Within vdW-DF3-opt1, Nb2VMo (P4/mmm) is found to have a N(E) within ~0.2 eV of EF of 1.151 states/eV per atom and an avg. Fermi velocity vF of 4.727 10⁵ m/s.
Within GGA-PBEsol, AgCu3Au3In (P-6m2) is found to have a N(E) within ~0.2 eV of EF of 0.234 states/eV per atom.
Within GGA-PBEsol, rock-salt GaTe (Fm-3m) (+0.75% [001] uniaxial strain) is found to have a N(E) within ~0.2 eV of EF of 0.391 states/eV per atom, an avg. Fermi velocity vF of 11.63 10⁵ m/s, a ΔE vs. the undeformed cell of 0.206 meV per atom and a tension-positive uniaxial stress of 0.498 GPa.
Sc2GeAt2 (R-3m) (-2% (0001) biaxial strain) was studied in r2SCAN+D3(BJ), where its N(E) within ~0.2 eV of EF equals 0.123 states/eV per atom, its ΔE vs. the undeformed cell equals 8.415 meV per atom and its average in-plane normal stress (+ tensile, − compressive) equals -2.165 GPa.
Within r²SCAN, Fe5CoRh2 (I4/mmm) (-0.75% (001) biaxial strain) is found to have a N(E) within ~0.2 eV of EF of 0.280 states/eV per atom, a spin polarisation near the Fermi level of -8.85 %, a largest local magnetic moment (spin contribution) of 3.195 μ_B, a ΔE vs. the undeformed cell of 1.355 meV per atom and an average in-plane normal stress (+ tensile, − compressive) of -2.277 GPa.
ZrMoCrN3 (Imm2) was studied in r²SCAN, where its N(E) within ~0.2 eV of EF equals 0.573 states/eV per atom.
Within HSE, Ni5TlP (P4/mmm) is found to have a N(E) within ~0.2 eV of EF of 0.134 states/eV per atom.
Ti (R-3m) (-1.6% [1-100] uniaxial strain) was studied in GGA-PBEsol, where its N(E) within ~0.2 eV of EF equals 1.249 states/eV per atom, its avg. Fermi velocity vF equals 2.729 10⁵ m/s, its ΔE vs. the undeformed cell equals 1.814 meV per atom and its tension-positive uniaxial stress equals -1.966 GPa.
Within LDA, Ru (-0.8% (0001) biaxial strain) is found to have a N(E) within ~0.2 eV of EF of 0.736 states/eV per atom, an avg. Fermi velocity vF of 7.377 10⁵ m/s, a ΔE vs. the undeformed cell of 3.948 meV per atom and an average in-plane normal stress (+ tensile, − compressive) of -6.285 GPa.
La6InPb2 (P-62m) was studied in r2SCAN+SOC, where its N(E) within ~0.2 eV of EF equals 1.336 states/eV per atom.
Within WC, La2Ir3GaSi4 (P-4m2) (at 6 GPa) is found to have a N(E) within ~0.2 eV of EF of 0.634 states/eV per atom.
Within GGA-PBEsol, BaMg2LaCu (P4/mmm) is found to have a N(E) within ~0.2 eV of EF of 1.045 states/eV per atom.
Zn2InBi2 (I4/mmm) was studied in HSE, where its N(E) within ~0.2 eV of EF equals 0.281 states/eV per atom.
YZn4Ga2 (Cmmm) (at 5 GPa) was studied in HSE, where its N(E) within ~0.2 eV of EF equals 0.250 states/eV per atom, its polycrystalline shear modulus in the Voigt-Reuss-Hill approximation equals 51.55 GPa, its VRH Young's modulus equals 131.6 GPa, its isotropic Poisson ratio (VRH) equals 0.277, its polycrystalline longitudinal elastic wave velocity vl equals 4.864 km s⁻¹ and its aggregate shear-wave velocity VS equals 2.703 km s⁻¹.
Within r2SCAN+rVV10, NiSbSe4 (C2/m) is found to have a N(E) within ~0.2 eV of EF of 0.615 states/eV per atom.
MAX-phase Ti2GaC (+2.4% [0001] uniaxial strain) was studied in LDA, where its N(E) within ~0.2 eV of EF equals 0.355 states/eV per atom.
Within HSE, PtS (F-43m) is found to have a N(E) within ~0.2 eV of EF of 0.697 states/eV per atom and an avg. Fermi velocity vF of 7.840 10⁵ m/s.
Within mBEEF, Co7Ni2Cu (P3m1) (at 12 GPa) is found to have a N(E) within ~0.2 eV of EF of 0.627 states/eV per atom, a spin polarisation near the Fermi level of -59.07 % and a largest local magnetic moment (spin contribution) of 1.798 μ_B.
Within r2SCAN+rVV10, BaNiGe2 (Cmcm) is found to have a N(E) within ~0.2 eV of EF of 0.605 states/eV per atom.
Within AM05, Fe2CoAl2Ga2 (Fmmm) (-3% (001) biaxial strain) is found to have a N(E) within ~0.2 eV of EF of 0.467 states/eV per atom.
BaPd2AsSb (I4/mmm) (shear strain of +2.25% between the [001] and [110] directions) was studied in r²SCAN, where its N(E) within ~0.2 eV of EF equals 0.396 states/eV per atom, its ΔE vs. the undeformed cell equals 1.518 meV per atom and its τ equals 0.936 GPa.
Within r²SCAN, Ba2AgIn4Al3 (P-4m2) (remark: doubtful) is found to have a N(E) within ~0.2 eV of EF of 0.342 states/eV per atom.
Within r²SCAN, ε-Au3In is found to have a N(E) within ~0.2 eV of EF of 0.297 states/eV per atom.
NiPt4Al5 (P3m1) was studied in LDA, where its N(E) within ~0.2 eV of EF equals 0.411 states/eV per atom.